First-principles data

LuO2 (C2/m, no. 12)
functional: GGA-PBEsol
Debye temperature (elastic): 408.5 K

SnCuBa (P-6m2, no. 187)
functional: GGA-PBEsol
Debye temperature (elastic): 170.9 K

BAl2As2Sb (Pm, no. 6)
functional: MACE-MPA-0 (machine-learned potential)
Debye temperature (elastic): 331.9 K

ordered HfSe0.5S0.5 (Imma, no. 74)
functional: r²SCAN
Debye temperature (elastic): 280.6 K

CdMg3SeTe3 (P3m1)
functional: GGA-PBEsol
Debye temperature (elastic): 180.2 K

Ba3S2Se (P-3m1, no. 164)
functional: GGA-PBEsol
Debye temperature (elastic): 238.1 K

Mg2CdZn2Te5 (I-4m2)
functional: HSEsol
Debye temperature (elastic): 197.5 K

AlNiRh2 (P4/mmm, no. 123)
functional: GGA-PBEsol
Debye temperature (elastic): 437.0 K